Simulation summary

Au3 Bi1 Sb2 Sn6 (C2/m, monoclinic) was studied in DFT-PBEsol, where its lowest q = 0 optical phonon frequency ν<sub>opt</sub> (minus sign if imaginary) equals 33.00 cm-1. vanadium diselenide (R3m, rhombohedral) (under 4 GPa pressure) was studied in r2SCAN+D3(BJ), where its net spin moment equals 0.32 μB per atom.